| Crystal | Case | Functional | Remark | Result |
|---|---|---|---|---|
| amorphous Ga2O3 | Ga atom (bonded to 4 O and 1 H; to 4 O without the defect; 1.78 Å from the defect) at interstitial H (charge -1; as H on metal; nearest metals Ga at 1.6 Å, Ga at 1.8 Å, Ga at 2.8 Å, Ga at 2.9 Å and Ga at 3.0 Å) | DFT (r2SCAN) | such values missed their lab check; a learned potential made the glass; usually not the lowest form at this charge | quadrupole interaction constant C_Q of the ⁷¹Ga nucleus -20.7 MHz; EFG asymmetry parameter η 0.41 |
| amorphous indium-gallium oxide (1:5 In:Ga) | Ga atom (bonded to 4 O; 3.83 Å from the defect) at an O vacancy holding one H (charge +1; as H on metal; the missing O was bonded to 1 In and 2 Ga; nearest metals Ga at 1.7 Å, In at 2.1 Å, Ga at 2.3 Å, Ga at 3.2 Å and Ga at 3.4 Å) | LAK on r2SCAN geometries | such values missed their lab check; a learned potential made the glass | quadrupole interaction constant C_Q of the ⁷¹Ga nucleus -24.7 MHz |
| non-crystalline In–Ga–Zn oxide with [In]:[Ga]:[Zn] = 1:4:1 | Ga atom (bonded to 5 O; 3.66 Å from the defect) at interstitial H (charge +1; as a hydroxyl; nearest metals Ga at 2.4 Å, Ga at 2.4 Å, Ga at 2.7 Å, In at 3.1 Å and Ga at 3.1 Å) | HSE06 on r2SCAN geometries | such values missed their lab check; a learned potential made the glass | quadrupole interaction constant C_Q of the ⁷¹Ga nucleus 19.8 MHz |
| non-crystalline In–Ga–Zn oxide with [In]:[Ga]:[Zn] = 2:3:1 | Ga atom (bonded to 4 O; 2.90 Å from the defect) at interstitial H (charge +1; as a hydroxyl; nearest metals Ga at 2.4 Å, Ga at 2.5 Å, Ga at 2.9 Å, Ga at 2.9 Å and In at 3.4 Å) | LAK on r2SCAN geometries | such values missed their lab check; a learned potential made the glass | quadrupole interaction constant C_Q of the ⁷¹Ga nucleus 25.4 MHz |